Computed values

formula; space group; system; functional; remark; 1/κ_defective − 1/κ_pristine at 300 K [m K/kW]
beta-silicon nitride; #176; Sr(Si), charge -2, Sr relaxed off the site, like an interstitial beside a vacancy, no free-carrier scattering, 1e20 defects/cm³, averaged over directions; r2SCAN + T-matrix and Boltzmann transport; "this method missed its lab check on dopants that give free carriers; the defect's scattering is probably a little low; this method makes the pure crystal's conductivity far too high"; 11